{"compound": "Li4PoTe", "space_group": "P4/mmm", "method": "r²SCAN", "average ε_∞": 4.904, "polarization-averaged long-wavelength refractive index": 2.215, "n_e − n_o": -0.003}
{"compound": "CrB-type YCo", "method": "PBEsol", "average DOS within approximately ±0.2 eV of the Fermi level [states/eV per atom]": 0.948, "mean Fermi velocity ⟨v_F⟩ [10⁵ m/s]": 1.703}
{"compound": "rhombohedral SnPb3S3Se", "space_group": "R3m", "method": "LAK", "remark": "doubtful: it includes the strain energy of another functional's geometry", "enthalpy of formation [eV per atom]": -0.62}
{"compound": "tetragonal ordered CdS0.75Se0.25", "space_group": "P-4m2", "method": "PBEsol", "V/N [Å³/atom]": 25.5}
{"compound": "PdNi2Al", "space_group": "P4/mmm", "system": "at 7.5 GPa", "method": "r²SCAN", "remark": "without LO-TO splitting", "highest Γ-point phonon frequency [cm-1]": 332}
{"compound": "Ta3VCo2", "space_group": "Fmm2", "method": "r²SCAN", "V/N [Å³/atom]": 14.6}
{"compound": "orthorhombic TiNb2Mo3 intermetallic", "space_group": "Cmm2", "system": "+3.6% biaxial strain in the (100) plane", "method": "MACE-MPA-0 (machine-learned potential)", "lowest optical phonon frequency at Γ (imaginary shown as negative) [cm-1]": 51.52}
{"compound": "orthorhombic ScWB2 (scandium tungsten boride)", "space_group": "Amm2", "method": "r2SCAN+D3(BJ)", "enthalpy of formation [eV per atom]": -0.61}
{"compound": "orthorhombic MgGa2O4 (magnesium gallium oxide)", "space_group": "Cmcm", "method": "r²SCAN", "remark": "doubtful", "orientationally averaged effective hole mass (harmonic average) [m_0]": 1.550}
{"compound": "rhombohedral W2CSe2", "space_group": "R-3m", "method": "HSE06+D3(BJ)", "calculated electronic band gap [eV]": 0.00}
{"compound": "TiBC", "space_group": "P63/mmc", "method": "PET-OMat-S (machine-learned potential)", "lowest optical phonon frequency at Γ (imaginary shown as negative) [cm-1]": 164.8}
{"compound": "tetragonal TaAlC2 (tantalum aluminum carbide)", "space_group": "P4/mmm", "method": "r²SCAN", "average DOS within approximately ±0.2 eV of the Fermi level [states/eV per atom]": 0.198, "mean Fermi velocity ⟨v_F⟩ [10⁵ m/s]": 5.345}